Calculated properties

Crystal  Symmetry  System  Functional  Result
Sr₂Ni₃  P-3m1  (10-10) facet, 14.0 Å thick  DFT (r2SCAN)  work function 2.83 eV
Gd₃CI₃  P2₁/m  Y substituting for Gd (YGd) (3-fold site), 1 in every 12 substituted  DFT-PBEsol  lattice constant a 8.567 Å; lattice constant b 3.877 Å; lattice constant c 11.62 Å; mean distance from the doped site to its 3 nearest neighbours 2.564 Å; change in volume per atom -0.176 %